compound & system & theory & remark & result \\
\hline
free-standing (001) slab of polar orthorhombic (Pca21) HfO2 with 6 cation layers & polar axis c, 1×2 cell, with 2 × (OH⁻ added on the positive face and H⁺ added on the negative face), doped with 2 Al for Hf and 1 O vacancy per 52 Å² cell, dopants in the outermost cation layer at the polarization's negative face & r²SCAN+rVV10 & not checked against measurements & mean doping-induced bond-vector change in cation layer 1 from the positive polar face 0.00 Å; mean doping-induced bond-vector change in cation layer 2 from the positive polar face 0.00 Å; mean doping-induced bond-vector change in cation layer 3 from the positive polar face 0.01 Å; mean doping-induced bond-vector change in cation layer 4 from the positive polar face 0.04 Å; mean doping-induced bond-vector change in cation layer 5 from the positive polar face 0.20 Å; mean doping-induced bond-vector change in cation layer 6 from the positive polar face 0.72 Å \\
free-standing (100) slab of polar orthorhombic (Pca21) ZrO2 with 6 cation layers & polar axis c, 1×2 cell, bare, doped with 1 Be for Zr and 1 O vacancy per 51 Å² cell, dopants in the outermost cation layer & r²SCAN+rVV10 & not checked against measurements & mean doping-induced bond-vector change in cation layer 1 from the dopant-side face 0.60 Å; mean doping-induced bond-vector change in cation layer 2 from the dopant-side face 0.16 Å; mean doping-induced bond-vector change in cation layer 3 from the dopant-side face 0.04 Å; mean doping-induced bond-vector change in cation layer 4 from the dopant-side face 0.01 Å; mean doping-induced bond-vector change in cation layer 5 from the dopant-side face 0.01 Å; mean doping-induced bond-vector change in cation layer 6 from the dopant-side face 0.00 Å \\
free-standing (101) slab of tetragonal (P42/nmc) HfO2 with 6 cation layers & indexed on a 3.6 × 3.6 × 5.2 Å cell, bare, doped with 2 Dy for Hf and 1 O vacancy per 45 Å² cell, dopants in the second cation layer & r²SCAN+rVV10 & not checked against measurements; the doped film is only metastable & mean doping-induced bond-vector change in cation layer 1 from the dopant-side face 0.52 Å; mean doping-induced bond-vector change in cation layer 2 from the dopant-side face 0.32 Å; mean doping-induced bond-vector change in cation layer 3 from the dopant-side face 0.11 Å; mean doping-induced bond-vector change in cation layer 4 from the dopant-side face 0.06 Å; mean doping-induced bond-vector change in cation layer 5 from the dopant-side face 0.03 Å; mean doping-induced bond-vector change in cation layer 6 from the dopant-side face 0.02 Å \\
free-standing (101) slab of tetragonal (P42/nmc) ZrO2 with 6 cation layers & indexed on a 3.6 × 3.6 × 5.2 Å cell, bare, doped with 1 La for Zr and 1 interstitial H per 45 Å² cell, dopants in the middle layers & r²SCAN+rVV10 & not checked against measurements & mean Δ bond vector, doped vs undoped, cation layer 1 from the surface, symmetrized over both faces 0.17 Å; mean Δ bond vector, doped vs undoped, cation layer 2 from the surface, symmetrized over both faces 0.14 Å; mean Δ bond vector, doped vs undoped, cation layer 3 from the surface, symmetrized over both faces 0.24 Å \\
freestanding (111)-oriented monoclinic ZrO2 (P21/c) thin film with a thickness of 6 cation layers & bare, doped with 1 Sr for Zr and 1 O vacancy per 49 Å² cell, dopants in the middle layers & r²SCAN+rVV10 & not checked against measurements & mean Δ bond vector, doped vs undoped, cation layer 1 from the surface, symmetrized over both faces 0.05 Å; mean Δ bond vector, doped vs undoped, cation layer 2 from the surface, symmetrized over both faces 0.10 Å; mean Δ bond vector, doped vs undoped, cation layer 3 from the surface, symmetrized over both faces 0.33 Å \\
free-standing (001) slab of polar orthorhombic (Pca21) Hf0.5Zr0.5O2 with 6 cation layers & polar axis c, Hf and Zr in alternate planes, 1×2 cell, with 2 × (OH⁻ added on the positive face and H⁺ added on the negative face), doped with 1 La for Hf and 1 F for O per 53 Å² cell, dopants in the outermost cation layer at the polarization's positive face & r²SCAN+rVV10 & not checked against measurements & mean doping-induced bond-vector change in cation layer 1 from the positive polar face 0.27 Å; mean doping-induced bond-vector change in cation layer 2 from the positive polar face 0.14 Å; mean doping-induced bond-vector change in cation layer 3 from the positive polar face 0.04 Å; mean doping-induced bond-vector change in cation layer 4 from the positive polar face 0.02 Å; mean doping-induced bond-vector change in cation layer 5 from the positive polar face 0.00 Å; mean doping-induced bond-vector change in cation layer 6 from the positive polar face 0.00 Å \\
free-standing (001) slab of polar orthorhombic (Pca21) ZrO2 with 6 cation layers & polar axis c, 1×2 cell, with 2 × (OH⁻ added on the positive face and H⁺ added on the negative face), doped with 1 Ce for Zr per 53 Å² cell, dopants in the middle layers & r²SCAN+rVV10 & not checked against measurements & mean doping-induced bond-vector change in cation layer 1 from the positive polar face 0.01 Å; mean doping-induced bond-vector change in cation layer 2 from the positive polar face 0.02 Å; mean doping-induced bond-vector change in cation layer 3 from the positive polar face 0.05 Å; mean doping-induced bond-vector change in cation layer 4 from the positive polar face 0.18 Å; mean doping-induced bond-vector change in cation layer 5 from the positive polar face 0.32 Å; mean doping-induced bond-vector change in cation layer 6 from the positive polar face 0.25 Å \\
freestanding (111)-oriented monoclinic ZrO2 (P21/c) thin film with a thickness of 6 cation layers & bare, doped with 1 Si for Zr per 49 Å² cell, dopants in the outermost cation layer & r²SCAN+rVV10 & not checked against measurements & mean doping-induced bond-vector change in cation layer 1 from the dopant-side face 0.61 Å; mean doping-induced bond-vector change in cation layer 2 from the dopant-side face 0.15 Å; mean doping-induced bond-vector change in cation layer 3 from the dopant-side face 0.06 Å; mean doping-induced bond-vector change in cation layer 4 from the dopant-side face 0.03 Å; mean doping-induced bond-vector change in cation layer 5 from the dopant-side face 0.01 Å; mean doping-induced bond-vector change in cation layer 6 from the dopant-side face 0.01 Å \\
freestanding (-111)-oriented monoclinic HfO2 (P21/c) thin film with a thickness of 6 cation layers & with 2 H2O taken up on each face, doped with 2 Y for Hf and 1 O vacancy per 44 Å² cell, dopants in the outermost cation layer & r²SCAN+rVV10 & not checked against measurements; includes a lasting rearrangement of the host & mean doping-induced bond-vector change in cation layer 1 from the dopant-side face 0.37 Å; mean doping-induced bond-vector change in cation layer 2 from the dopant-side face 0.05 Å; mean doping-induced bond-vector change in cation layer 3 from the dopant-side face 0.01 Å; mean doping-induced bond-vector change in cation layer 4 from the dopant-side face 0.00 Å; mean doping-induced bond-vector change in cation layer 5 from the dopant-side face 0.00 Å; mean doping-induced bond-vector change in cation layer 6 from the dopant-side face 0.00 Å \\
free-standing (001) slab of polar orthorhombic (Pca21) HfO2 with 6 cation layers & polar axis c, 1×2 cell, with 2 × (OH⁻ added on the positive face and H⁺ added on the negative face), doped with 1 Be for Hf and 1 O vacancy per 52 Å² cell, dopants in the outermost cation layer at the polarization's positive face & r²SCAN+rVV10 & not checked against measurements; includes a lasting rearrangement of the host & mean doping-induced bond-vector change in cation layer 1 from the positive polar face 0.87 Å; mean doping-induced bond-vector change in cation layer 2 from the positive polar face 0.15 Å; mean doping-induced bond-vector change in cation layer 3 from the positive polar face 0.05 Å; mean doping-induced bond-vector change in cation layer 4 from the positive polar face 0.02 Å; mean doping-induced bond-vector change in cation layer 5 from the positive polar face 0.01 Å; mean doping-induced bond-vector change in cation layer 6 from the positive polar face 0.01 Å \\
freestanding (-111)-oriented monoclinic ZrO2 (P21/c) thin film with a thickness of 6 cation layers & bare, doped with 1 Zn for Zr and 1 O vacancy per 44 Å² cell, dopants in the second cation layer & r²SCAN+rVV10 & not checked against measurements & mean doping-induced bond-vector change in cation layer 1 from the dopant-side face 0.86 Å; mean doping-induced bond-vector change in cation layer 2 from the dopant-side face 0.50 Å; mean doping-induced bond-vector change in cation layer 3 from the dopant-side face 0.20 Å; mean doping-induced bond-vector change in cation layer 4 from the dopant-side face 0.10 Å; mean doping-induced bond-vector change in cation layer 5 from the dopant-side face 0.06 Å; mean doping-induced bond-vector change in cation layer 6 from the dopant-side face 0.05 Å \\
free-standing (101) slab of tetragonal (P42/nmc) ZrO2 with 6 cation layers & indexed on a 3.6 × 3.6 × 5.2 Å cell, bare, doped with 1 Al for Zr and 1 interstitial H per 45 Å² cell, dopants in the outermost cation layer & r²SCAN+rVV10 & not checked against measurements & mean doping-induced bond-vector change in cation layer 1 from the dopant-side face 0.42 Å; mean doping-induced bond-vector change in cation layer 2 from the dopant-side face 0.15 Å; mean doping-induced bond-vector change in cation layer 3 from the dopant-side face 0.04 Å; mean doping-induced bond-vector change in cation layer 4 from the dopant-side face 0.02 Å; mean doping-induced bond-vector change in cation layer 5 from the dopant-side face 0.02 Å; mean doping-induced bond-vector change in cation layer 6 from the dopant-side face 0.06 Å \\
freestanding (001)-oriented monoclinic HfO2 (P21/c) thin film with a thickness of 6 cation layers & 2×1 cell, bare, doped with 2 N for O and 1 O vacancy per 53 Å² cell, dopants in the middle layers & r²SCAN+rVV10 & not checked against measurements & mean Δ bond vector, doped vs undoped, cation layer 1 from the surface, symmetrized over both faces 0.04 Å; mean Δ bond vector, doped vs undoped, cation layer 2 from the surface, symmetrized over both faces 0.07 Å; mean Δ bond vector, doped vs undoped, cation layer 3 from the surface, symmetrized over both faces 0.25 Å \\
a free-standing (-111) film of 6 cation layers cut from monoclinic (P21/c) ZrO2 & bare, doped with 2 Gd for Zr and 1 O vacancy per 44 Å² cell, dopants in the outermost cation layer & r²SCAN+rVV10 & not checked against measurements & mean doping-induced bond-vector change in cation layer 1 from the dopant-side face 0.46 Å; mean doping-induced bond-vector change in cation layer 2 from the dopant-side face 0.08 Å; mean doping-induced bond-vector change in cation layer 3 from the dopant-side face 0.02 Å; mean doping-induced bond-vector change in cation layer 4 from the dopant-side face 0.01 Å; mean doping-induced bond-vector change in cation layer 5 from the dopant-side face 0.00 Å; mean doping-induced bond-vector change in cation layer 6 from the dopant-side face 0.00 Å \\